Calculated properties

Within BEEF-vdW, Pd3AuSn2Sb6 [R-3] is found to have a mean atomic volume of 25.0 Å³ per atom.